crystal, space group, system, functional, remark, closest N-Pd contact [Å], shortest distance from N to any Pd site of the undistorted host lattice [Å], site-to-site distance d for the N jump [Å]
Pd, Fm-3m, "N migration by the interstitial mechanism, at the highest saddle for diffusion in three dimensions, N next to 3 Pd", r²SCAN, "run without spin, though r2SCAN would give the crystal moments", 1.87, 1.62, 1.70